Calculated properties

With BEEF-vdW, we obtain for Sc2Ir3Rh3B4 (space group P2/m) a DOS near EF (about ±0.4 eV) of 0.422 states/eV per atom.
With r2SCAN, we obtain for cubic InMg3O (space group Pm-3m) a DOS near EF (about ±0.4 eV) of 0.285 states/eV per atom, a Hill-averaged shear modulus GH of 37.29 GPa, an aggregate Young's modulus Y (VRH) of 95.74 GPa, an elastic stiffness coefficient c11 of 95.87 GPa, an elastic stiffness coefficient c12 of 62.76 GPa and an elastic stiffness coefficient c44 of 63.63 GPa.
With PBEsol, we obtain for Zn substituting for Mg (4-fold site) in Ba2Mg3In4Al (space group C222) (1 in 9) a DOS near EF (about ±0.4 eV) of 0.442 states/eV per atom.
Calculations on K substituting for Sr in SrZnSb2 (space group P4/nmm) (1 in 8) with PBEsol yield a DOS near EF (about ±0.4 eV) of 0.238 states/eV per atom.
Calculations on monoclinic Cu8Pt3 (space group C2/m) with PBEsol yield a DOS near EF (about ±0.4 eV) of 0.385 states/eV per atom.
Calculations on hexagonal Hf3C2Sb (space group P6_3/mmc) with HSE03 yield a DOS near EF (about ±0.4 eV) of 0.284 states/eV per atom.
Calculations on a neutral Ta-on-W antisite in Ta2WSi2 (space group P4/mbm) (30-atom cell) with MS1 yield a DOS near EF (about ±0.4 eV) of 0.530 states/eV per atom.
With LDA (VWN), we obtain for Sn substituting for Si (next to 5 Si, 1 Ta and 4 W) in TaW2Mo2Si10 (space group I4/mmm) (10% Sn) a DOS near EF (about ±0.4 eV) of 0.212 states/eV per atom.